Simulation summary

According to HSEsol, Sr3CuSn3 in P-1 has a D(E) averaged from about 0.4 eV below to about 0.4 eV above E_F of 0.269 states/eV per atom.

According to rVV10, In substituting for Mo in ZrMo2VS8 in Imm2 (1 in 4) has a D(E) averaged from about 0.4 eV below to about 0.4 eV above E_F of 0.551 states/eV per atom, a spin polarisation in the vicinity of the Fermi level of 22.94 %, a total spin moment per cell of 2.274 μB and a largest atomic spin magnetic moment of 0.942 μB.

According to HISS, Sc5AsTe5 in C2/m has a D(E) averaged from about 0.4 eV below to about 0.4 eV above E_F of 0.299 states/eV per atom.

According to DFT (PBEsol), Hf4TiW in Amm2 has a D(E) averaged from about 0.4 eV below to about 0.4 eV above E_F of 1.308 states/eV per atom and a ΔH_mix relative to Ti5W (Cmmm) and Hf5W (Cmmm) of 31.46 meV per atom.

At the HISS level, an aluminum substitutional on germanium (4-fold site) in La2AgZn4Ge3 in C222 (1 in every 9 substituted) shows a D(E) averaged from about 0.4 eV below to about 0.4 eV above E_F of 0.224 states/eV per atom.

At the r2SCAN+D3(BJ) level, LiO8 in P-1 shows a D(E) averaged from about 0.4 eV below to about 0.4 eV above E_F of 0.300 states/eV per atom.

At the OFR2 level, a beryllium substitutional on germanium in Hf3Ge2 in P4/mbm (1 in every 12 substituted) shows a D(E) averaged from about 0.4 eV below to about 0.4 eV above E_F of 0.678 states/eV per atom.

At the r2SCAN+rVV10 level, an iron substitutional on silicon in D88 Zr5Si3 (1 in every 12 substituted) shows a D(E) averaged from about 0.4 eV below to about 0.4 eV above E_F of 0.574 states/eV per atom, a spin polarisation in the vicinity of the Fermi level of 0.60 %, a total spin moment per cell of 2.588 μB and a largest atomic spin magnetic moment of 2.704 μB.

At the HSE06 hybrid DFT level, a neutral tantalum-on-zinc antisite (next to 12 Zn) in TaZn7 in Fm-3m (supercell size: 32 atoms) shows a D(E) averaged from about 0.4 eV below to about 0.4 eV above E_F of 0.208 states/eV per atom.

At the HSE06 hybrid DFT level, an antimony substitutional on tin in SnZnCrSe4 in Imma (1 in every 4 substituted) (remark: doubtful: the cells may be in different spin or electronic states, so their differences needn't come from the stated change) shows a D(E) averaged from about 0.4 eV below to about 0.4 eV above E_F of 0.188 states/eV per atom, a spin polarisation in the vicinity of the Fermi level of 43.09 %, a total spin moment per cell of 13.16 μB and a largest atomic spin magnetic moment of 3.430 μB.

According to DFT (PBEsol), a magnesium substitutional on zinc in tetragonal ZnV2O4 (1 in every 4 substituted) (remark: not the ground state) has a D(E) averaged from about 0.4 eV below to about 0.4 eV above E_F of 0.652 states/eV per atom, a spin polarisation in the vicinity of the Fermi level of 71.42 %, a total spin moment per cell of 15.2 μB and a largest atomic spin magnetic moment of 1.498 μB.

At the DFT (PBEsol) level, NbRhNi2 in P4/mmm shows a D(E) averaged from about 0.4 eV below to about 0.4 eV above E_F of 0.644 states/eV per atom.

At the r2SCAN+rVV10 level, a neutral cobalt-on-titanium antisite (site 1 of 3) in Ti5Co6Ni in C2/m (supercell size: 24 atoms) shows a D(E) averaged from about 0.4 eV below to about 0.4 eV above E_F of 0.652 states/eV per atom, a spin polarisation in the vicinity of the Fermi level of -1.51 %, a total spin moment per cell of 10.65 μB and a largest atomic spin magnetic moment of 2.072 μB.

At the r2SCAN+SOC level, Hf6FeSe2 in P31m shows a D(E) averaged from about 0.4 eV below to about 0.4 eV above E_F of 0.606 states/eV per atom.

According to r2SCAN+D3(BJ)-ATM, Pd2InGa in P63/mmc has a D(E) averaged from about 0.4 eV below to about 0.4 eV above E_F of 0.288 states/eV per atom.

According to r2SCAN meta-GGA, a hafnium substitutional on zirconium in Ba2ZrRhO6 in Fm-3m (1 in every 4 substituted) has a D(E) averaged from about 0.4 eV below to about 0.4 eV above E_F of 0.362 states/eV per atom, a spin polarisation in the vicinity of the Fermi level of -60.01 %, a total spin moment per cell of 3.999 μB and a largest atomic spin magnetic moment of 0.590 μB.

At the DFT (PBEsol) level, an antimony substitutional on phosphorus (site 3 of 3) in La2Ni4GeP3 in Cmm2 (1 in every 9 substituted) shows a D(E) averaged from about 0.4 eV below to about 0.4 eV above E_F of 0.486 states/eV per atom.

At the HSE06 hybrid DFT level, the neutral iridium vacancy in RuIr3Co3 in P63/m (supercell size: 28 atoms) shows a D(E) averaged from about 0.4 eV below to about 0.4 eV above E_F of 0.485 states/eV per atom, a spin polarisation in the vicinity of the Fermi level of 1.29 % and a largest atomic spin magnetic moment of 2.302 μB.

At the r2SCAN+rVV10 level, Pt2Ni6Ge3Si5 in Pm shows a D(E) averaged from about 0.4 eV below to about 0.4 eV above E_F of 0.299 states/eV per atom.

At the HSE06 hybrid DFT level, the neutral zirconium vacancy (next to 1 Y, 4 Zn and 8 Zr) in YZr2Zn in P4mm (supercell size: 32 atoms) shows a D(E) averaged from about 0.4 eV below to about 0.4 eV above E_F of 0.753 states/eV per atom.

At the r2SCAN+rVV10+SOC level, Cd substituting for In in InBiO2 in R-3m (1 in 7) shows a D(E) averaged from about 0.4 eV below to about 0.4 eV above E_F of 0.133 states/eV per atom.

According to r2SCAN+D3(BJ)-ATM, a silicon substitutional on titanium in TiN (1 in every 27 substituted) has a D(E) averaged from about 0.4 eV below to about 0.4 eV above E_F of 0.387 states/eV per atom.

At the vdW-DF-cx level, Sr2Au4InGa3 in P-4m2 shows a D(E) averaged from about 0.4 eV below to about 0.4 eV above E_F of 0.437 states/eV per atom.

At the SG4 level, P substituting for As (3-fold site) in MoNiAs in P-62m (1 in 9) shows a D(E) averaged from about 0.4 eV below to about 0.4 eV above E_F of 0.713 states/eV per atom.